Within r2SCAN, a sheet of TiF in R-3m (4 layers) is found to have an electronic density of states near the Fermi level (within about 0.2 eV) of 0.327 states/eV per atom.

A 2D sheet of Ca2 Cd1 I6 in P-31m (number of layers: 4) was studied in r2SCAN+rVV10 (remark: doubtful), where its average electron effective mass equals 0.55 m₀.

Within PBEsol, LiCuHPS4 in P1 is found to have a mean high-frequency relative permittivity of 6.418 and a mean long-wavelength refractive index of 2.533.

A neutral vacancy on the Fe sublattice (site 1 of 4) in Al3 Fe8 Sc1 in P3m1 (36 atoms per supercell) was studied in r2SCAN, where its electronic density of states near the Fermi level (within about 0.4 eV) equals 0.669 states/eV per atom, its spin polarization near the Fermi level equals -33.35 %, its total spin moment ms of the cell equals 52.9 μB and its maximum atom-resolved spin moment equals 2.730 μB.

Within r2SCAN, Br6 Tl2 Zr1 in C2/m is found to have a hole conductivity effective mass (directional harmonic mean) of 1.469 m₀.

Cu2 In1 Mn1 in Fm-3m was studied in LDA, where its electronic density of states near the Fermi level (within about 0.4 eV) equals 0.398 states/eV per atom, its spin polarization near the Fermi level equals -21.14 % and its maximum atom-resolved spin moment equals 3.459 μB.

Al1 Co3 Ga1 In2 in C2/m was studied in PBEsol, where its mean atomic volume equals 14.7 A^3/atom.

A neutral vacancy on the Te sublattice (site 2 of 2) in In5 Te6 in C2/m (33 atoms per supercell) was studied in TASK, where its electronic density of states near the Fermi level (within about 0.4 eV) equals 0.251 states/eV per atom.

Within r2SCAN, a Eu substitutional on La in La1 Na1 O8 S2 in P-1 (1 out of 4) is found to have a total spin moment ms of the cell of 6 μB and a maximum atom-resolved spin moment of 6.122 μB.

A neutral Zr-on-Al antisite defect in Al3 Cu2 Pd1 Zr3 in P31m (27 atoms per supercell) was studied in OFR2, where its electronic density of states near the Fermi level (within about 0.4 eV) equals 0.611 states/eV per atom.

A (100) film of Co2PtNi3Al6 (about 12 Å thick ({102} on the underlying tetragonal axes), with Ir for the outermost Co) was studied in PBEsol+DMFT, where its calculated bandgap equals 0.00 eV.

Within PBEsol, Co8 Ni3 in C2/m is found to have an electronic density of states near the Fermi level (within about 0.4 eV) of 1.077 states/eV per atom, a spin polarization near the Fermi level of -62.87 % and a maximum atom-resolved spin moment of 1.696 μB.

A neutral vacancy on the Ti sublattice in Ti2CGe MAX phase in P63/mmc (32 atoms per supercell) was studied in LDA, where its electronic density of states near the Fermi level (within about 0.4 eV) equals 0.370 states/eV per atom.

Within r2SCAN, a neutral vacancy on the Sn sublattice (site 1 of 3) in Au3 Ba2 Ge1 Sn4 in P-4m2 (30 atoms per supercell) is found to have an electronic density of states near the Fermi level (within about 0.4 eV) of 0.373 states/eV per atom.

the Be1 Cd1 Se2(100) surface in Pna21 (13.5 Å slab) was studied in HISS, where its electron affinity χ equals 3.42 eV.

A neutral Zn-on-Cu antisite (site 3 of 3) in Pt2Cu5Zn in Pbam (32-atom cell, from the pure elements) was studied in HSE06 (remark: doubtful: it includes the strain energy of another functional's geometry), where its formation energy equals -0.60 eV.

A neutral Cr vacancy in TiCrAl6 in P4/mmm (32-atom cell, from the pure elements) was studied in HSE06 (remark: doubtful: it includes the strain energy of another functional's geometry), where its formation energy equals 1.57 eV.

A neutral Al-on-As antisite (next to 6 In) in In3AlAs4 in R-3m (32-atom cell, from the pure elements) was studied in PBEsol (remark: doubtful), where its formation energy equals 0.76 eV.

Within HSE06, the Hf1 Nb2 Ta2(10-10) surface in R-3m (10.9 Å slab) is found to have a calculated bandgap of 0.00 eV.

the Ag1 Sr2(001) surface in C2/m (7.5 Å slab) was studied in PBEsol, where its mean distance to the closest neighbouring atom equals 3.049 Å, its distance between the top and bottom atomic planes of the slab equals 6.183 Å and its min. internuclear distance equals 2.793 Å.

Within LDA, Zr substituting for Nb in NbCo5 in F-43m (1 in 4) is found to have an electronic density of states near the Fermi level (within about 0.4 eV) of 1.500 states/eV per atom, a spin polarization near the Fermi level of -59.11 %, a total spin moment ms of the cell of 21.52 μB and a maximum atom-resolved spin moment of 1.552 μB.

Within HISS+SOC, Ge1 Hf1 Ta1 in P4/nmm is found to have an electronic density of states near the Fermi level (within about 0.2 eV) of 0.283 states/eV per atom.

AuAsTe in Cm was studied in PBEsol, where its calculated bandgap equals 0.00 eV.

Within PBEsol, Bi1 O2 Sb1 Sr2 Te3 in Cm (remark: doubtful) is found to have an average electron effective mass of 0.32 m₀.

Within optB88-vdW, a neutral vacancy on the N sublattice (site 4 of 4) in Al2 B5 N7 in Cm (relative to the pure elements, supercell of 42 atoms) (remark: doubtful: it includes the strain energy of another functional's geometry) is found to have a formation energy of 7.30 eV.

Within r2SCAN+rVV10, Co substituting for Ta (10-fold site) in Ta2Si in Pnma (1 in 16) is found to have a substitutional energy of 1.10 eV.

Within r2SCAN, a slab cut parallel to the (001) plane of Ga2 N1 Y4 (~15 Å thick, indexed on the ordered crystal's axes, outermost Y replaced by In) is found to have a work function φ of 3.56 eV.

Within HSEsol, the Ca2 I1 N2(010) surface in C2/c (8.1 Å slab) (remark: doubtful: this k-mesh is coarse for a metal) is found to have an ionization potential (IP) of 3.55 eV.

Within optB88-vdW, a W substitutional on Mo (next to 4 Mo and 4 Nb) in Mo5 Nb7 in Cmmm (1 out of 10) is found to have an electronic density of states near the Fermi level (within about 0.4 eV) of 0.831 states/eV per atom.

Within LDA, V6MoGe in Pm-3 is found to have a calculated bandgap of 0.00 eV.

A Pb substitutional on Al (next to 9 Al and 3 Cr) in Al5 Cr1 in C2/c (1 out of 30) was studied in PET-OMat-S (machine-learned potential), where its substitutional energy equals 2.23 eV.

An O substitutional on N in a sheet of Al1 B2 N3 (8.33% O doping) was studied in HSE06, where its electron affinity χ equals 1.94 eV.